Simulation summary

crystal  space group  system  functional  result
BeCdSi2As4  I-4, #82  Ga-on-Si substitution  the study of a defect (r2SCAN, against HSE06's band edges)  energy of formation of the defect with the Fermi energy at the gap centre, in the growth limit that favours it -0.21 eV
Be2Ge2As3P  C2, #5  Li-on-Be substitution  the study of a defect (r2SCAN, against HSE06's band edges)  energy of formation of the defect with the Fermi energy at the gap centre, in the growth limit that favours it 0.79 eV
V2Te2O9  Fdd2, #43  Pb-on-Te substitution  the study of a defect (r2SCAN, against HSE06's band edges)  energy of formation of the defect with the Fermi energy at the gap centre, in the growth limit that favours it 2.46 eV
Zn4Se3S  R3m, #160  Fe interstitial  the study of a defect (r2SCAN, against HSE06's band edges)  energy of formation of the defect with the Fermi energy at the gap centre, in the growth limit that favours it 2.33 eV; formation energy of the interstitial with the Fermi level at midgap, referenced to the pure element 2.33 eV
zinc-blende BN  -  Cu-on-B substitution  the study of a defect (r2SCAN, against HSE06's band edges)  energy of formation of the defect with the Fermi energy at the gap centre, in the growth limit that favours it 6.35 eV
cubic La2O3  Ia-3  Ga on La's site  the study of a defect (r2SCAN, against HSE06's band edges)  energy of formation of the defect with the Fermi energy at the gap centre, in the growth limit that favours it 2.27 eV
Sr2Zr7O16  R-3, #148  Fe interstitial  the study of a defect (r2SCAN, against HSE06's band edges)  energy of formation of the defect with the Fermi energy at the gap centre, in the growth limit that favours it 2.26 eV; formation energy of the interstitial with the Fermi level at midgap, referenced to the pure element 2.26 eV
CuHg2InSe4  Cm, #8  Al interstitial  the study of a defect (r2SCAN+rVV10, against HSE06's band edges)  energy of formation of the defect with the Fermi energy at the gap centre, in the growth limit that favours it 1.26 eV; formation energy of the interstitial with the Fermi level at midgap, referenced to the pure element -0.57 eV
monoclinic HfO2  P2_1/c, #14  Mg-on-Hf substitution  the study of a defect (r2SCAN, against HSE06's band edges, with one trapped carrier's self-interaction removed)  energy of formation of the defect with the Fermi energy at the gap centre, in the growth limit that favours it 0.05 eV
AsS2  P2_1, #4  Ru-on-As substitution  the study of a defect (r2SCAN+rVV10, against HSE06's band edges)  energy of formation of the defect with the Fermi energy at the gap centre, in the growth limit that favours it 2.26 eV
CdBeTe2  Pna2_1, #33  Tl-on-Cd substitution  the study of a defect (r2SCAN+rVV10, against HSE06's band edges, with one trapped carrier's self-interaction removed)  energy of formation of the defect with the Fermi energy at the gap centre, in the growth limit that favours it 0.83 eV
MgB9N  R-3m, #166  Ga interstitial  the study of a defect (r2SCAN, against HSE06's band edges)  energy of formation of the defect with the Fermi energy at the gap centre, in the growth limit that favours it 5.84 eV; formation energy of the interstitial with the Fermi level at midgap, referenced to the pure element 5.84 eV
Bi2O2Te  I4/mmm, #139  C interstitial  the study of a defect (r2SCAN, against HSE06's band edges)  energy of formation of the defect with the Fermi energy at the gap centre, in the growth limit that favours it 3.55 eV; formation energy of the interstitial with the Fermi level at midgap, referenced to the pure element 2.81 eV
MgSnAsP  I212121  Mn on Sn's site  the study of a defect (r2SCAN+rVV10, against HSE06's band edges)  energy of formation of the defect with the Fermi energy at the gap centre, in the growth limit that favours it 1.91 eV
Al2SiTe  I-42d, #122  Co-on-Al substitution  the study of a defect (r2SCAN, against HSE06's band edges)  energy of formation of the defect with the Fermi energy at the gap centre, in the growth limit that favours it 3.14 eV
In4AsP3  P-43m, #215  Cl interstitial  the study of a defect (r2SCAN+rVV10, against HSE06's band edges)  energy of formation of the defect with the Fermi energy at the gap centre, in the growth limit that favours it 2.48 eV; formation energy of the interstitial with the Fermi level at midgap, referenced to the pure element 0.77 eV
AgInS2  Pna2_1, #33  O interstitial  the study of a defect (r2SCAN, against HSE06's band edges, with one trapped carrier's self-interaction removed)  energy of formation of the defect with the Fermi energy at the gap centre, in the growth limit that favours it 1.77 eV; formation energy of the interstitial with the Fermi level at midgap, referenced to the pure element -0.15 eV
Ag2(ClO4)(SCN)  C2/c  interstitial Mg  the study of a defect (r2SCAN, against HSE06's band edges)  energy of formation of the defect with the Fermi energy at the gap centre, in the growth limit that favours it 4.54 eV; formation energy of the interstitial with the Fermi level at midgap, referenced to the pure element -1.93 eV
pyrite-type PtN2  -  Pd-on-Pt substitution  the study of a defect (r2SCAN, against HSE06's band edges)  energy of formation of the defect with the Fermi energy at the gap centre, in the growth limit that favours it 0.54 eV
HgCd2S3  Cc  C on S's site  the study of a defect (r2SCAN+rVV10, against HSE06's band edges)  energy of formation of the defect with the Fermi energy at the gap centre, in the growth limit that favours it 5.19 eV
2H-SiC  P6_3mc, #186  Mn interstitial  the study of a defect (r2SCAN, against HSE06's band edges, with one trapped carrier's self-interaction removed)  energy of formation of the defect with the Fermi energy at the gap centre, in the growth limit that favours it 5.38 eV; formation energy of the interstitial with the Fermi level at midgap, referenced to the pure element 5.13 eV
NiSi64  R-3m, #166  Ni self-interstitial  the study of a defect (r2SCAN, against HSE06's band edges)  energy of formation of the defect with the Fermi energy at the gap centre, in the growth limit that favours it 1.49 eV; formation energy of the interstitial with the Fermi level at midgap, referenced to the pure element 0.44 eV
cubic SrTiO3  -  Fe-on-Ti substitution  the study of a defect (r2SCAN, against HSE06's band edges)  energy of formation of the defect with the Fermi energy at the gap centre, in the growth limit that favours it 0.22 eV
BaGeO3  P2_12_12_1, #19  Mg interstitial  the study of a defect (r2SCAN, against HSE06's band edges)  energy of formation of the defect with the Fermi energy at the gap centre, in the growth limit that favours it 0.72 eV; formation energy of the interstitial with the Fermi level at midgap, referenced to the pure element -2.70 eV
Ag2AlBS4  I-4, #82  C interstitial  the study of a defect (r2SCAN, against HSE06's band edges)  energy of formation of the defect with the Fermi energy at the gap centre, in the growth limit that favours it 3.43 eV; formation energy of the interstitial with the Fermi level at midgap, referenced to the pure element 3.43 eV
stannite Cu2HgSnSe4  I-42m  interstitial Na  the study of a defect (r2SCAN, against HSE06's band edges)  energy of formation of the defect with the Fermi energy at the gap centre, in the growth limit that favours it 0.91 eV; formation energy of the interstitial with the Fermi level at midgap, referenced to the pure element -0.94 eV
NaNbSe2  P6_3/mmc, #194  H interstitial  the study of a defect (r2SCAN+rVV10, against HSE06's band edges)  energy of formation of the defect with the Fermi energy at the gap centre, in the growth limit that favours it 1.22 eV
Sb8Se9S3  P-1, #2  Ni interstitial  the study of a defect (r2SCAN+rVV10, against HSE06's band edges)  energy of formation of the defect with the Fermi energy at the gap centre, in the growth limit that favours it 1.00 eV; formation energy of the interstitial with the Fermi level at midgap, referenced to the pure element 0.43 eV
Mg4CdTe5  P3m1, #156  Al-on-Cd substitution  the study of a defect (r2SCAN+rVV10, against HSE06's band edges, with one trapped carrier's self-interaction removed)  energy of formation of the defect with the Fermi energy at the gap centre, in the growth limit that favours it 0.12 eV
InAl3As4  P-43m, #215  Cd-on-In substitution  the study of a defect (r2SCAN, against HSE06's band edges)  energy of formation of the defect with the Fermi energy at the gap centre, in the growth limit that favours it 0.14 eV
Hg2Ge2AsP3  C2, #5  Al interstitial  the study of a defect (r2SCAN, against HSE06's band edges)  energy of formation of the defect with the Fermi energy at the gap centre, in the growth limit that favours it 2.74 eV; formation energy of the interstitial with the Fermi level at midgap, referenced to the pure element 1.26 eV
LuBi3O6  R-3, #148  Cl interstitial  the study of a defect (r2SCAN, against HSE06's band edges)  energy of formation of the defect with the Fermi energy at the gap centre, in the growth limit that favours it 1.76 eV; formation energy of the interstitial with the Fermi level at midgap, referenced to the pure element -0.40 eV